strontium scandium oxide SrSc2O4 [No. 62], Vac_Sr⁰ center, Sr-rich by r2SCAN => unrelaxed formation energy 9.98 eV, change of net moment 0.0 μB
zinc indium gallium oxide ZnInGaO4 [No. 160], Vac_Ga⁰ center, Ga-rich by r2SCAN => unrelaxed formation energy 9.94 eV, change of net moment 3 μB
gadolinium molybdenum oxide Gd6MoO12 [No. 148], Vac_Mo⁰ center, Mo-rich by r2SCAN => unrelaxed formation energy 18.26 eV, change of net moment 2 μB
Ba2AlNbO6 [Fm-3m], neutral Al vacancy, Al-rich by r2SCAN => unrelaxed formation energy 14.52 eV, change of net moment 1 μB
LaMgCu2 [P63/mmc], neutral Mg vacancy, Mg-rich by r2SCAN => unrelaxed formation energy 1.62 eV
Cs3Re3S4I4 [No. 225], Vac_S⁰ center, S-rich by r²SCAN+rVV10 => unrelaxed formation energy 3.21 eV, change of net moment 0.0 μB
mercury beryllium telluride HgBeTe2 [No. 122], Vac_Te⁰ center, Te-rich by r²SCAN+rVV10 (remark: ends as Hg on Te's site beside a vacancy of Hg) => unrelaxed formation energy 3.98 eV, change of net moment 0.0 μB
barium zirconium titanium oxide Ba4Zr3TiO12 [No. 107], Vac_Ba⁰ center, Ba-rich by r2SCAN => unrelaxed formation energy 10.42 eV, change of net moment 0.0 μB
Fe3Pd8 intermetallic [No. 12], Vac_Pd⁰ center, site 4i at 0.45 0 0.18, Pd-rich by r2SCAN => unrelaxed formation energy 1.45 eV, change of net moment -0.1 μB
SrTiSi2O7 [Cmcm], neutral O vacancy, site 4a at 0 0 0, O-rich by r2SCAN => unrelaxed formation energy 6.59 eV, change of net moment 0.0 μB
3R-MoTe2, Vac_Mo⁰ center, Mo-rich by r²SCAN+rVV10 => unrelaxed formation energy 4.15 eV, change of net moment 0.0 μB
Mg2CdSe3 [Cc], neutral Se vacancy, site 4a at 0.37 0.09 0.12, Se-rich by r²SCAN+rVV10 => unrelaxed formation energy 4.33 eV, change of net moment 0.0 μB
Cd2Zn2TeSe3 [No. 5], Vac_Te⁰ center, Te-rich by r²SCAN+rVV10 => unrelaxed formation energy 3.99 eV, change of net moment 0.0 μB
Ca6Au5 intermetallic [No. 71], Vac_Ca⁰ center, site 4g at 0 0.25 0, Ca-rich by r2SCAN => unrelaxed formation energy 1.92 eV
SrNb4O11 [P6322], neutral Nb vacancy, site 6g at 0.64 0 0, Nb-rich by r2SCAN => unrelaxed formation energy 19.58 eV, change of net moment 1 μB
SrZnPF [No. 129], Vac_P⁰ center, P-rich by r2SCAN => unrelaxed formation energy 3.02 eV, change of net moment 0.9 μB
Ca5Au3 intermetallic [No. 140], Vac_Ca⁰ center, site 4c at 0 0 0, Ca-rich by r2SCAN => unrelaxed formation energy 1.71 eV
Ba4SiP4 [No. 218], Vac_P⁰ center, site 24i at 0.1 0.35 0.61, P-rich by r²SCAN+rVV10 => unrelaxed formation energy 3.12 eV, change of net moment 1 μB
lanthanum ruthenium silicide LaRu3Si2 [No. 191], Vac_La⁰ center, La-rich by r2SCAN => unrelaxed formation energy 5.31 eV, change of net moment 0.0 μB
PX-phase PbTiO3, Vac_Ti⁰ center, Ti-rich by r2SCAN => unrelaxed formation energy 16.60 eV, change of net moment 2 μB
indium gallium arsenide InGa2As3 [No. 9], Vac_In⁰ center, In-rich by r²SCAN+rVV10 => unrelaxed formation energy 4.21 eV
barium platinum phosphide BaPt2P3 [No. 14], Vac_P⁰ center, site 4e at 0.07 0.12 0.57, P-rich by r2SCAN => unrelaxed formation energy 3.48 eV
Sr2CaZn intermetallic [No. 123], Vac_Zn⁰ center, Zn-rich by r2SCAN => unrelaxed formation energy 0.74 eV
Mn2CoSn intermetallic [No. 44], Vac_Sn⁰ center, Sn-rich by r2SCAN (remark: ends as Co on Sn's site beside a vacancy of Co) => unrelaxed formation energy 1.95 eV, change of net moment 0.6 μB
TlTaOBr2Cl2 [No. 5], Vac_O⁰ center, O-rich by r²SCAN+rVV10 => unrelaxed formation energy 6.89 eV, change of net moment 1.9 μB
BaZn3(BO3)2F2 [P-3], neutral Zn vacancy, site 2d at 1/3 2/3 0.29, Zn-rich by r2SCAN => unrelaxed formation energy 6.75 eV, change of net moment 2 μB
Y6CN2 [No. 12], Vac_N⁰ center, N-rich by r²SCAN+rVV10 => unrelaxed formation energy 4.57 eV, change of net moment 0.7 μB
bismuth sulfide Bi5S7 [No. 12], Vac_S⁰ center, site 4i at 0.05 0 0.78, S-rich by r²SCAN+rVV10 (remark: Another defect let the crystal relax to a form that is 8 meV per atom lower, so the crystal may be unstable, though in a metal so small a gain may come from the sampling of k-points) => unrelaxed formation energy 2.12 eV
strontium gallium arsenide SrGa2As2 [No. 10], Vac_Sr⁰ center, site 1g at 0.5 0 0.5, Sr-rich by r2SCAN => unrelaxed formation energy 3.19 eV, change of net moment 0.0 μB
barium bismuth oxide Ba2Bi2O5 [No. 14], Vac_O⁰ center, site 4e at 0.31 0.73 0.96, O-rich by r2SCAN => unrelaxed formation energy 3.80 eV, change of net moment 0.0 μB
Sc4Sb3Te [No. 65], Vac_Sb⁰ center, site 4e at 0.25 0.25 0, Sb-rich by r²SCAN+rVV10 => unrelaxed formation energy 3.68 eV, change of net moment 0.0 μB
Sr4CaMn2O6S2 [No. 115], Vac_O⁰ center, site 2g at 0 0.5 0.57, O-rich by r2SCAN => unrelaxed formation energy 4.67 eV, change of net moment 0.0 μB